| Compound | Space group | Case | Method | Remark | Result |
|---|---|---|---|---|---|
| (100)-oriented tetragonal AgPd2Ti2 surface | P4/mbm, #127 | 7.4 Å thin film | optB88-vdW | - | DOS within ~0.2 eV of EF 1.415 states/eV per atom |
| (001)-oriented orthorhombic Ni5Pd2Co surface | Immm, #71 | 22.5 Å thin film | r²SCAN | - | DOS within ~0.2 eV of EF 1.006 states/eV per atom; degree of spin polarisation around EF -72.45 %; largest local spin magnetic moment μ_spin 2.054 Bohr magnetons |
| tetragonal Ni3Pt | I4/mmm, #139 | - | SOGGA | - | DOS within ~0.2 eV of EF 1.561 states/eV per atom; degree of spin polarisation around EF -69.78 %; largest local spin magnetic moment μ_spin 0.730 Bohr magnetons |
| Nb4AuSiC2 | P-6m2 | - | r²SCAN | - | DOS within ~0.2 eV of EF 0.493 states/eV per atom |
| (010)-oriented orthorhombic Ga2Pd3Mg3 surface | Cmcm, #63 | 9.9 Å thin film | HSE06 | - | DOS within ~0.2 eV of EF 0.289 states/eV per atom |
| rhombohedral Bi2InTe4 | R-3m, #166 | freestanding sheet, 1L nanosheet | LDA | - | DOS within ~0.2 eV of EF 0.522 states/eV per atom |
| Ir8Cu | I4/mmm | (100) surface, 12.1 Å film | HSE06 | - | DOS within ~0.2 eV of EF 0.875 states/eV per atom |
| Rh3Cr | - | thin (100)-oriented layer, approx. thickness 8 Å, Pt instead of the outermost Cr | LDA | - | DOS within ~0.2 eV of EF 1.329 states/eV per atom |
| (100)-oriented tetragonal In4CuPd surface | I422, #97 | 9.9 Å thin film | r²SCAN | doubtful | DOS within ~0.2 eV of EF 0.404 states/eV per atom |
| (100)-oriented monoclinic Co2La2Mg3 surface | C2/m, #12 | 14.9 Å thin film | GGA-PBEsol | - | DOS within ~0.2 eV of EF 0.830 states/eV per atom; degree of spin polarisation around EF 2.53 %; largest local spin magnetic moment μ_spin 0.548 Bohr magnetons |
| tetragonal Ga3CrTi4 | I4/mmm, #139 | - | HSE06 | - | DOS within ~0.2 eV of EF 0.501 states/eV per atom |
| Y4ScCu5 | P4/mmm | (101) surface, 13.3 Å film | HSE06 | - | DOS within ~0.2 eV of EF 0.537 states/eV per atom |
| orthorhombic molybdenum diphosphide (MoP2) | Cmc21, #36 | (100) slab, 7.8 Å thin film | MS-PBEl | - | DOS within ~0.2 eV of EF 0.718 states/eV per atom |
| CoAl5 | P-3m1 | - | v2-sregTM | - | DOS within ~0.2 eV of EF 0.427 states/eV per atom; degree of spin polarisation around EF -21.38 %; largest local spin magnetic moment μ_spin 0.776 Bohr magnetons |
| (010)-oriented monoclinic GaY6Te5 surface | C2/m, #12 | 6.4 Å thin film | r2SCAN+D3(BJ)-ATM | - | DOS within ~0.2 eV of EF 0.519 states/eV per atom |
| rhombohedral Ni2SrGe | R-3m, #166 | - | GGA-PBEsol | - | DOS within ~0.2 eV of EF 0.631 states/eV per atom; mean carrier speed at the Fermi energy 4.894 10⁵ m/s; modulus of rigidity (Hill average) 35.73 GPa; E_VRH 93.25 GPa; C11 193.5 GPa; C12 76.97 GPa |
| monoclinic AuAsTe | C2/m, #12 | - | optB86b-vdW | - | DOS within ~0.2 eV of EF 0.310 states/eV per atom |
| tetragonal CuPd5Mg4 | P4/mmm, #123 | - | GGA-PBEsol | - | DOS within ~0.2 eV of EF 0.292 states/eV per atom |
| (001)-oriented monoclinic Al2Cu3Au2 surface | C2/m, #12 | 12.6 Å thin film | HSE06 | - | DOS within ~0.2 eV of EF 0.320 states/eV per atom |
| orthorhombic Ir5Mn | Cmmm, #65 | - | HSE06 | - | DOS within ~0.2 eV of EF 0.565 states/eV per atom; degree of spin polarisation around EF 31.36 %; largest local spin magnetic moment μ_spin 3.861 Bohr magnetons |
| ScLa4Mg3 | - | thin (110)-oriented layer, approx. thickness 11 Å, Y instead of the outermost La | r²SCAN | - | DOS within ~0.2 eV of EF 1.335 states/eV per atom |
| monoclinic Fe2NbTe3 | P21/m, #11 | freestanding sheet, 1L nanosheet | r2SCAN+rVV10 | - | DOS within ~0.2 eV of EF 0.290 states/eV per atom; degree of spin polarisation around EF -27.91 %; largest local spin magnetic moment μ_spin 2.848 Bohr magnetons |
| Au7Pd5 | - | thin (100)-oriented layer, approximately 13 Å in thickness, {10-12}-oriented in the parent hexagonal frame, silver in place of the outermost gold | HSE06 | - | DOS within ~0.2 eV of EF 0.293 states/eV per atom |
| Mg3Rh2Zn4 | C2/m | (100) surface, 16.6 Å film | HSE12s | - | DOS within ~0.2 eV of EF 0.272 states/eV per atom |
| (001)-oriented tetragonal PbLa surface | I41/amd, #141 | 16.6 Å thin film | LDA | - | DOS within ~0.2 eV of EF 0.841 states/eV per atom |
| Ru3Ir2NiAl2 | P4/mmm | (110) surface, 9.6 Å film | HSE06 | - | DOS within ~0.2 eV of EF 0.662 states/eV per atom |
| SrRuPF | P4/nmm | (100) surface, 10.0 Å film | r²SCAN | - | DOS within ~0.2 eV of EF 0.240 states/eV per atom |
| orthorhombic IrZrHf2N | Cmcm, #63 | - | r2SCAN+rVV10+SOC | - | DOS within ~0.2 eV of EF 0.421 states/eV per atom |
| (110)-oriented cubic PdBaGe surface | P213, #198 | 14.3 Å thin film | HSE06 | - | DOS within ~0.2 eV of EF 0.265 states/eV per atom |
| (11-20)-oriented rhombohedral Al3CuNi surface | R3m, #160 | 6.9 Å thin film | LDA | doubtful | DOS within ~0.2 eV of EF 0.467 states/eV per atom |
| hexagonal Al5Ga | P-6m2, #187 | - | HSE06 | doubtful | DOS within ~0.2 eV of EF 0.373 states/eV per atom |
| monoclinic AgPd6Fe2 | C2/m, #12 | - | HSE06 | - | DOS within ~0.2 eV of EF 0.382 states/eV per atom; degree of spin polarisation around EF -44.19 %; largest local spin magnetic moment μ_spin 3.657 Bohr magnetons |